Computed values

At the LDA level, ZnAl2 (space group P-3m1) shows a DOS near E_F (about ±0.2 eV) of 0.343 states/eV per atom and a ⟨v_F⟩ of 12.90 10⁵ m/s.
According to PET-MAD-S 1.6 (machine-learned potential), WReO6 (space group P4/mmm) (at 7.5 GPa) has a volume per atom of 13.0 A^3/atom.
At the PET-MAD-S 1.6 (machine-learned potential) level, SrYIr4C4 (space group F222) (remark: without LO-TO splitting) shows a top zone-centre optical mode of 756 cm-1.
According to PET-OMat-S (machine-learned potential), Co2NiGaN (space group P4/mmm) has a volume per atom of 10.6 A^3/atom.
As measured, In2O3 (R-3c) has a bulk modulus of 215.1 GPa (hexagonal). According to PET-MAD-S 1.6 (machine-learned potential), rh-In2O3 has a bulk modulus B of 172 GPa.
According to MACE-MPA-0 (machine-learned potential), CuRu2P2I2 (space group F-43m) has a G_H of 7.21 GPa, a polycrystalline Young's modulus (Hill) of 20.75 GPa, a C11 of 58.87 GPa, a C12 of 55.17 GPa and a C44 of 16.23 GPa.
At the HSE06 level, PbLa2TiO6 (space group R32) (at 6 GPa) shows a calculated minimum vertical band gap of 2.461 eV.
At the rVV10 level, ScB2N3 (space group R32) shows a volume per atom of 11.7 A^3/atom.